CO2/a-SiO2 with 4.1 surface Si-CH3 groups per nm², not dissociated, surface concentration 0.69E14 cm-2 | r2SCAN+rVV10 (remark: one small patch, and a learned potential made the glass; at best metastable, as a reacted form is lower in r2SCAN+rVV10) | deformation energy of the surface 0.01 eV | deformation energy of the adsorbate 0.00 eV | interaction energy of the deformed adsorbate and surface -0.34 eV | nonlocal dispersion term of the adsorption energy -0.18 eV | zero-point energy change on adsorption 0.02 eV | highest harmonic wavenumber of the adsorbate 2404 cm-1
adsorbed MoCl5 on a fluorinated monoclinic HfO2 (-111) surface carrying 18.3 F atoms per nm², not dissociated, surface concentration 0.76E14 cm-2 | r2SCAN+rVV10 (remark: the surface is metastable, as it has a lower form; a bond of the surface opens) | deformation energy of the surface 1.37 eV | deformation energy of the adsorbate 0.81 eV | interaction energy of the deformed adsorbate and surface -3.11 eV | nonlocal dispersion term of the adsorption energy -0.60 eV | zero-point energy change on adsorption 0.04 eV | highest harmonic wavenumber of the adsorbate 427 cm-1